First-principles data

## Be2SrPAs (I4mm)
HSE03 results
calculated Eg (direct): 1.236 eV
directionally averaged hole effective mass (harmonic mean): 0.236 m₀

## Ag3Pd2Pt (P-3m1), neutral silver-on-platinum antisite (AgPt), 36-atom cell
WC results
density of states within about 0.4 eV of the Fermi energy: 0.627 states/eV per atom